PBE+D3(BJ) run on ordered Sn₀.₂₅Ge₀.₇₅C, sheet (remark: doubtful: the cell and its end members may not have kept one structure) finished: energy of mixing from GeC and SnC as such sheets = 37.81 meV/atom